* hexagonal La2O3 [P-3m1], Al on La's site next to interstitial O, charge +1, spin 1/2, about C1 symmetry: DD-PBE0 on HSE06 geometries net unpaired spin on all aluminum atoms combined -0.01 electrons, net unpaired spin on all lanthanum atoms combined -0.01 electrons, net unpaired spin on all oxygen atoms combined 1.01 electrons
* cluster of 4 tin atoms on the bare (001) face of C54 TiSi2, prior to any reaction with the substrate: RPBE (remark: the same calculation in r2SCAN+rVV10 missed its lab check; the thin slab distorts; the surface is metastable, as it has a lower form) relative energy of the upright or heaped isomer with respect to the flat-lying isomer 1.06 eV
* wet-etch cleavage of the Ge–O bond of Ge(GeH3)(OH)2–OGeH3 (Ge native-oxide cluster model) by H3PO4(aq), 3 additional explicit water molecules, 1 M etchant, associative mechanism: LC-ωPBE-D3(BJ)/SMD//B3LYP-D4 (remark: this method missed its lab check) ΔG_RC relative to isolated reactants (T = 25 °C) 4.5 kJ/mol, G_rel of the Ge–O bond-forming, H-transfer transition state TS1 (25 °C, zero at separated reactants) 46.7 kJ/mol, G_rel of the intermediate (adduct, 25 °C, separated reactants as reference) 30.2 kJ/mol, ΔG_PC relative to isolated reactants (T = 25 °C) 15.0 kJ/mol
* the reaction CH2CCH* → CH2C* + CH* on Al/Ru-terminated RuAl(110): harmonic transition-state theory on rev-vdW-DF2 (remark: this method missed its lab check on barriers) log10(k_f/s⁻¹) at 200 °C 3.5, log10(k_f/s⁻¹) at 300 °C 5.2, log10(k_f/s⁻¹) at 400 °C 6.4, log10 of the site-normalized backward rate constant in s⁻¹ at unit coverages, 300 °C 0.1
* interstitial hydrogen near the interface between amorphous Al2O3 and bixbyite In2O3(001), distance to interface 2 = 0.6 Å, in a-Al2O3, CN(O) = 1 at q = +1, CN(Al) = 2 at q = -1: HSE06 (remark: one site in one model; its depth differs with its charge) total spin magnetization in charge state -1 0.00 μ_B, shortest interatomic distance from the H atom to a bonded neighbour, Al, charge state -1 1.741 Å, q_IAO(H), charge state -1 -0.24 e
* AlN, sulfur–gallium defect pair (S_N–Ga_Al), charge 0, spin 1/2, about Cs symmetry, nucleus: Ga with 3 N at 1.96 to 1.97 Å, 1 S at 2.36 Å and 1 Al at 2.63 Å, part of the defect and with the most spin: HSE06 (remark: the isotropic part lacks core polarization) smallest-magnitude principal value of the ⁶⁹Ga hyperfine tensor 1326 MHz, intermediate-magnitude principal value of the ⁶⁹Ga hyperfine tensor 1327 MHz, principal value of A(⁶⁹Ga) with the greatest magnitude 1563 MHz
* 4H-SiC, titanium–arsenic defect pair (Ti_Si–As_Si), 4H host, one h and one k site of the Si sublattice, 0 charge state, spin-1/2, near-Cs symmetry: r²SCAN on HSE06 geometries net unpaired spin on all arsenic atoms combined 0.03 electrons, net unpaired spin on all carbon atoms combined 0.12 electrons, net unpaired spin on all silicon atoms combined 0.12 electrons, net unpaired spin on all titanium atoms combined 0.73 electrons
* GaN, mercury-for-gallium substitution, charge 0, spin 1/2, about Cs symmetry, nucleus: Hg with 4 N at 2.17 to 2.32 Å, part of the defect, 2.32 Å from the atom with the most spin: PBEsol on HSE06 geometries spin density integrated over the atom's Voronoi cell 0.068 electrons
* amorphous multicomponent oxide with In, Ga and Zn cations in a mole ratio of 5:1:3, O atom (bonded to 2 In and 2 Zn; 3.68 Å from the defect) (the higher in coupling of 2 such) at interstitial H (charge -1; as a hydroxyl; nearest metals Zn at 2.5 Å, Zn at 2.8 Å, In at 2.8 Å, In at 2.8 Å and Zn at 2.8 Å): HSE06 on r²SCAN geometries (remark: such values missed their lab check; a learned potential made the glass; it may ionize in a larger cell; metals trap two of the electrons, and in HSE06 such forms are almost never as stable as charge +1; includes a lasting rearrangement of the glass; the sign means little, as η is near 1) ¹⁷O NMR quadrupolar coupling parameter C_Q 2.56 MHz
* interstitial H in non-crystalline In-Si oxide of metal ratio In:Si = 14:1, 152-atom model no. 5: HSE06 + transition-state theory with r²SCAN prefactors (remark: a learned potential made the glass; the activation energy is too high, to judge by measurements on In-Ga-Zn oxides) log10 of the defect diffusivity in cm²/s, charge +1, 100 °C -19.4, log10 of the defect diffusivity in cm²/s, charge +1, 200 °C -15.6, log10 of the defect diffusivity in cm²/s, charge +1, 300 °C -13.2, log10 of the defect diffusivity in cm²/s, charge +1, 400 °C -11.5
* O2(ads) on Ir(111) precovered with cyclopentadienyl (Cp) groups at 1.9 per nm², slab cell with a surface area of 1.61 nm²: RPBE//rev-vdW-DF2 (remark: the same calculation in rev-vdW-DF2 missed its lab check on clean surfaces; an adsorbed state may be short-lived; the layer has a lower arrangement that the search missed; the clean surface's cell may differ in width) ΔE_ads relative to the clean surface (positive = weaker adsorption) -0.05 eV
* BP [F-43m], (111) surface, 18.3 Å slab, relaxed in the 1×1 cell, cut between atomic planes 1.96 Å apart, with B outermost on one side and P on the other, on the side cut with P outermost, for the outermost P atom: r2SCAN (remark: may depend on the slab's thickness) z − z_bulk (z along the outward surface normal) -0.09 Å, lateral displacement relative to the bulk-terminated position 0.00 Å, q_Bader -0.48 e, d_min(P-B) 1.93 Å, atomic moment μ_at 0.00 μ_B
* Si-Cl bond cleavage in Si(SiH3)3-Cl (cluster model of halogen-etched Si) by aqueous OH⁻, 4 additional explicit waters, etchant concentration 1 mol/L, direct mechanism with no adduct formation, alternative to the lowest-energy path located: ωB97M-V/SMD//B3LYP-D4 (remark: this method missed its lab check; rough, as a constrained structure stands in for a saddle) Gibbs free energy of activation ΔG‡ at 25 °C for the greatest climb from the reactants or any previously reached minimum 32.0 kJ/mol
* transfer of one hydrogen atom from NH3* to the surface, leaving NH2*, on CoAl(110) (Al/Co-terminated, 6.6 preadsorbed AlCl/nm²), slab cell with a surface area of 0.91 nm²: harmonic transition-state theory on r²SCAN+rVV10//rev-vdW-DF2 (remark: the same calculation in rev-vdW-DF2 missed its lab check on clean surfaces' barriers; any barrier to entering the layer is left out; the slab's lower magnetic state isn't used) log10 of the reactive sticking probability at 300 °C, assuming no blocking by the layer -3.3
* Si at the Σ9 (114)[1-10] symmetric tilt grain boundary in bcc W, substituting for W, 1.17 solute atoms per nm²: LAK + Landauer transport (remark: the same calculation in r2SCAN missed its lab check on pure metals' clean boundaries; may not be converged) additional specific resistance due to the solute 0.030 fΩ m², resistance–area product (RA) 1.58 fΩ m², mean probability of electron backscattering at the interface 54.7 %, Landauer conductance per unit cross-sectional area 0.3468 ×10¹⁵ S/m²
* BN [F-43m], Rh on B's site: HSE06 (remark: less sure for a partly filled d or f shell; the host's gap may be too narrow) (−/2−) charge transition level above the VBM 5.41 eV, (−/2−) charge transition level below the CBM 0.38 eV